Simulation summary

Compound, System, Theory, Remark, Result
"low-k OSG hydrolysis in water with H3PO4 assisting (cluster Si(CH3)(OH)2-OSiH3, Si-O bond broken)", "3 further explicit waters, etchant at 1 mol/L, associative path", ωB97M-V/C-PCM//B3LYP-D4, this method missed its lab check, "relative Gibbs energy of the pre-reactive complex (25 °C, separated reactants as zero) 14.5 kJ/mol; Gibbs energy of activation Δ‡G for TS1 measured from the isolated reactants (formation of the Si-O bond, 25 °C) 80.5 kJ/mol; G(adduct intermediate) − G(separated reactants) at 25 °C 82.6 kJ/mol; free energy at 25 °C of the transition state TS2 for Si–O cleavage with 2-fold H transfer relative to the reactants at infinite separation 101.0 kJ/mol; ΔGPC relative to isolated reactants (T = 25 °C) 45.7 kJ/mol"
indium(III) phosphide, "O dopant on a P site, charge 0, spin 1/2, about Td symmetry, nucleus: P with 4 In at 2.56 to 2.57 Å, 8.32 Å from the atom with the most spin, mean of 12 alike", r2SCAN on HSE06 geometries, the isotropic part lacks core polarization, isotropic ³¹P hyperfine coupling constant 27.2 MHz; ³¹P dipolar HFC A_dip (A∥ = A_iso + 2A_dip) 1.86 MHz
low quartz (silicon dioxide), "Ir interstitial, net spin 2 μB at charge +1 and 1 μB at charge 0, in a metastable form at charge +1", DD-r2SCAN, such values missed their lab check, "lattice relaxation energy in charge state +1, starting from the relaxed structure of charge state 0 2.14 eV; S (q = +1, from the q = 0 geometry) 89; effective vibrational quantum ħΩ at charge +1 along the generalized coordinate Q between charge states +1 and 0 21 meV; lattice relaxation energy in charge state 0, starting from the relaxed structure of charge state +1 1.93 eV; S (q = 0, from the q = +1 geometry) 74; effective vibrational quantum ħΩ at charge 0 along the generalized coordinate Q between charge states +1 and 0 22 meV"
clean Ru(0001), "reaction HfCpCl3 → C5H4Cl3Hf* + H* (by C-H scission; HfCpCl3 = trichloro(cyclopentadienyl)hafnium), 1.01 nm² cell, gas at 10 Pa", transition-state theory on optB88-vdW//r2SCAN+rVV10, r2SCAN+rVV10 missed its lab check on sticking probabilities; the adsorbed molecule has a nearly broken bond, Arrhenius activation energy of the surface reaction starting from the adsorbed state at 250 °C 1.06 eV; log10 of the rate constant from the adsorbed state in s⁻¹ at 250 °C 2.8